At the DFT (r2SCAN) level, TaRh2 (space group Cmcm) shows a density of states within about 0.2 eV of the Fermi level of 0.637 states/eV per atom and an energy relative to the Pnma structure of 34.54 meV/atom. At the WC level, cubic NiPdScCd (space group F4̄3m) shows a density of states within about 0.2 eV of the Fermi level of 0.651 states/eV per atom, a mean Fermi velocity of 5.273 10⁵ m/s and an elastic constant C12 of 134.3 GPa. According to hybrid DFT (HSE06), Sm4SbSe3 (space group I4/mmm) (-2% biaxial strain in the (001) plane) (remark: doubtful: the cells may be in different spin or electronic states, so their differences needn't come from the stated change) has a density of states within about 0.2 eV of the Fermi level of 0.813 states/eV per atom, a spin polarisation near the Fermi level of 99.90 % and a largest spin moment on one atom of 5.747 μB. According to vdW-DF-cx, tetragonal SnAg₂Ni₅ (space group I4/mmm) (with the lattice vectors of Ni₅Cu₂Sn) has a density of states within about 0.2 eV of the Fermi level of 0.879 states/eV per atom. At the SCAN+rVV10 level, rhombohedral Sc₂SiO (space group R3̄m) shows a density of states within about 0.2 eV of the Fermi level of 0.461 states/eV per atom and a mean Fermi velocity of 4.512 10⁵ m/s. Measurements on Pt (Fm-3m) find a shear modulus of 60.8 GPa (fcc (A1)), a Young's modulus of 166 GPa (fcc), a C12 of 250.7 GPa (fcc, 298 K) and a C44 of 76.5 GPa (fcc). According to DFT (PBEsol), Pt has a density of states within about 0.2 eV of the Fermi level of 1.798 states/eV per atom, a mean Fermi velocity of 4.320 10⁵ m/s, a shear modulus (Hill average) of 67.24 GPa, a Young's modulus (Hill average) of 187.2 GPa, an elastic constant C12 of 254.8 GPa and an elastic constant C44 of 79.34 GPa. At the DFT (r2SCAN) level, tetragonal GaInCo₂Ir₂Hf₂ (space group P4̄m2) (+2% (001) biaxial strain, out-of-plane dimension fixed) shows a density of states within about 0.2 eV of the Fermi level of 0.611 states/eV per atom and a mean in-plane stress, positive in tension of 8.180 GPa. At the hybrid DFT (HSE06) level, rhombohedral OsNb₃Zr (space group R3m) shows a density of states within about 0.2 eV of the Fermi level of 0.742 states/eV per atom. At the DFT (r2SCAN) level, tetragonal Sn₄Co (space group P4/nbm) (remark: doubtful) shows a density of states within about 0.2 eV of the Fermi level of 0.472 states/eV per atom. At the DFT (r2SCAN) level, VNi2Ge (space group I4/mmm) shows a density of states within about 0.2 eV of the Fermi level of 1.065 states/eV per atom, a mean Fermi velocity of 1.837 10⁵ m/s, a spin polarisation near the Fermi level of 19.37 % and a largest spin moment on one atom of 1.031 μB. According to mBEEF, tetragonal Bi₂Cd₂RbCs (space group P4mm) (with the lattice vectors of CsRbMg₂Bi₂) has a density of states within about 0.2 eV of the Fermi level of 0.100 states/eV per atom. According to r2SCAN+SOC, orthorhombic Sn₂CuAuPd₄ (space group Pmmm) (ε_biax = -4.5% in the (001) plane) has a density of states within about 0.2 eV of the Fermi level of 0.468 states/eV per atom, an energy relative to the unstrained cell of 40.88 meV/atom and a mean in-plane stress, positive in tension of -9.847 GPa. At the DFT (PBEsol) level, trigonal Nb₂Hf₂CN (space group P3m1) shows a density of states within about 0.2 eV of the Fermi level of 0.663 states/eV per atom. According to LAK, cubic Sn₂Ir (space group Fm3̄m) (+1.6% (001) biaxial strain, out-of-plane dimension fixed) has a density of states within about 0.2 eV of the Fermi level of 0.403 states/eV per atom and a mean Fermi velocity of 8.030 10⁵ m/s. At the DFT (PBEsol) level, monoclinic Au₂Pd₆V (space group C2/m) ([001]–[010] shear strain: +3%) shows a density of states within about 0.2 eV of the Fermi level of 0.987 states/eV per atom, a spin polarisation near the Fermi level of 28.86 %, a largest spin moment on one atom of 0.708 μB, an energy relative to the unstrained cell of 4.026 meV/atom and a shear stress of 2.895 GPa. At the hybrid DFT (HSE06) level, tetragonal Pt₃OsY₂Si₄ (space group P4̄m2) shows a density of states within about 0.2 eV of the Fermi level of 0.241 states/eV per atom. At the DFT (PBEsol) level, orthorhombic CuBa₂P₂ (space group Cmc2₁) ([100]–[001] shear strain: +3%) shows a density of states within about 0.2 eV of the Fermi level of 0.617 states/eV per atom, an energy relative to the unstrained cell of 1.367 meV/atom and a shear stress of 0.507 GPa. According to DFT-LDA, tetragonal BiAu₃Se₄ (space group I4̄2m) has a density of states within about 0.2 eV of the Fermi level of 0.632 states/eV per atom. According to MS2, LaPtInO6 (space group P312) has a density of states within about 0.2 eV of the Fermi level of 0.807 states/eV per atom. According to DFT (PBEsol), rhombohedral HgPbSe₂ (space group R3̄m) has a density of states within about 0.2 eV of the Fermi level of 0.212 states/eV per atom, a mean Fermi velocity of 4.812 10⁵ m/s and an energy relative to the P3m1 structure of 19.04 meV/atom. According to hybrid DFT (HSE06), trigonal Bi₂ScHf₃As₂ (space group P3m1) has a density of states within about 0.2 eV of the Fermi level of 0.416 states/eV per atom. According to OFR2, U2Ti (space group P6/mmm) has a density of states within about 0.2 eV of the Fermi level of 1.410 states/eV per atom and a mean Fermi velocity of 2.262 10⁵ m/s. At the DFT (PBEsol) level, cubic AlCr₄Mn (space group F4̄3m) (with the lattice vectors of WCr₄Al) shows a density of states within about 0.2 eV of the Fermi level of 0.842 states/eV per atom, a spin polarisation near the Fermi level of 30.68 % and a largest spin moment on one atom of 2.077 μB. At the rVV10 level, monoclinic Hf₂VSeS₅ (space group Cm) shows a density of states within about 0.2 eV of the Fermi level of 0.451 states/eV per atom, a spin polarisation near the Fermi level of 95.46 % and a largest spin moment on one atom of 1.109 μB. At the DFT (PBEsol) level, Ni2Ag2Cu3Al3 (space group Cm) shows a density of states within about 0.2 eV of the Fermi level of 0.387 states/eV per atom. At the r2SCAN+SOC level, A15 PtNb₃ (space group Pm3̄n) shows a density of states within about 0.2 eV of the Fermi level of 1.235 states/eV per atom. According to vdW-DF, VSn2S4Se2 (space group C2/m) (on the lattice of TaSn2S4Se2) has a density of states within about 0.2 eV of the Fermi level of 0.597 states/eV per atom, a spin polarisation near the Fermi level of 59.47 % and a largest spin moment on one atom of 1.263 μB. At the rSCAN level, tetragonal Sn₂GePb (space group I4̄2d) shows a density of states within about 0.2 eV of the Fermi level of 0.078 states/eV per atom. At the hybrid DFT (HSE06) level, cubic BiSc₃N (space group Pm3̄m) shows a density of states within about 0.2 eV of the Fermi level of 0.645 states/eV per atom, a shear modulus (Hill average) of 53.71 GPa, a Young's modulus (Hill average) of 138.3 GPa, an elastic constant C11 of 175.0 GPa, an elastic constant C12 of 75.35 GPa and an elastic constant C44 of 56.47 GPa. At the hybrid DFT (HSE06) level, cubic Hf₄S (space group Pm3̄m) shows a density of states within about 0.2 eV of the Fermi level of 0.422 states/eV per atom. According to optPBE-vdW, orthorhombic Pt₂La₃Ge₂ (space group Immm) has a density of states within about 0.2 eV of the Fermi level of 0.791 states/eV per atom. According to DFT-LDA, cubic GaLuSc₆O (space group F4̄3m) has a density of states within about 0.2 eV of the Fermi level of 0.956 states/eV per atom.